Calculated properties

At the r2SCAN+rVV10 level, one C atom on free-standing graphene with a divacancy whose 4 rim atoms are replaced by N and O in turn (remark: not checked against measurements) shows a further energy gain over its best ordinary site (at a site where it displaces an atom of the sheet, at coarser settings) of 4.02 eV. At the HSE06-D3(BJ) on r2SCAN+rVV10 geometries level, a bilayer of GaSe-type Ga2SSe (S-Ga-Ga-Se from the bottom) on SnS2 midway between AbC AbbA and AbC BccB stacking (sites lettered from the bottom, anions in capitals, strained to a common lattice) (remark: not checked against measurements) shows an electrostatic potential jump from the vacuum below to the vacuum above of 226.6 mV. At the HSE06 level, the point defect Ni_Ge in cristobalite-like GeSe2 [I-42d, #122] (remark: a further charge may be stable; this method missed its lab check) shows a q_min (lowest stable charge state) of -2 e. According to HISS, B on Si's site next to Si on N's site in beta-Si3N4 [P63/m] (on the N site with 3 Si neighbours at a mean 1.73 Å, net spin 1 μB at charge -1 and 0 μB at charge -2, in a metastable form at charge -2) (remark: one charge is never the lowest (negative U); the same atoms are lower as another defect; such values missed their lab check) has a vertical photoluminescence energy for electron capture at charge -1 of 0.21 eV, a vertical optical ionization energy, electron to the conduction band, initial charge state -2 of 1.70 eV, a vertical luminescence energy for valence-band hole capture, initial defect charge -2 of 4.92 eV and an optical ionization energy (vertical) for hole detrapping from charge -1 of 6.41 eV.